DFT results

Task: estimate the PBEsol result for CrMoO$_3$ (R-3c).
Answer: density of states within about 0.2 eV of the Fermi energy 0.764 states/eV per atom, near-E$_F$ spin polarization 17.33 % and highest spin moment of any atom 3.132 μB

Q: What does PBEsol give for Pb$_2$FeNbO$_6$ (Fm-3m) (at the lattice parameters of Pb$_2$AlNbO$_6$)?
A: The density of states within about 0.2 eV of the Fermi energy is 0.389 states/eV per atom, the near-E$_F$ spin polarization is -99.42 % and the highest spin moment of any atom is 0.911 μB.
Experiment gives unstrained PbFe0.5Nb0.5O3 (alloy, rhombohedral perovskite, R3) an ordered moment of 2.55 μB (polycrystal, for Fe, 4.2 K, neutron diffraction).

Task: estimate the PBEsol result for TaRhAu (I4mm) ((001)-plane biaxial strain: -2.4%).
Answer: density of states within about 0.2 eV of the Fermi energy 0.609 states/eV per atom, mean magnitude of the group velocity on the Fermi surface 3.681 10⁵ m/s, strain energy 23.15 meV atom⁻¹ and mean in-plane stress σ$_∥$ (positive = tensile) -9.579 GPa

Q: What does mTASK give for dimercury diiodide (HgI) (P6$_3$mc) (at a pressure of 0.5 GPa) (remark: doubtful)?
A: The density of states within about 0.2 eV of the Fermi energy is 0.344 states/eV per atom and the mean magnitude of the group velocity on the Fermi surface is 3.398 10⁵ m/s.